DFT results

Calculations on the barium titanium tantalum sulfide Ba2TiTaS6 (P-3m1, No. 164) with r2SCAN+rVV10 yield a Ti quadrupolar asymmetry parameter ηQ of 0.00 and a quadrupolar coupling constant CQ for ⁴⁹Ti of 31.12 MHz.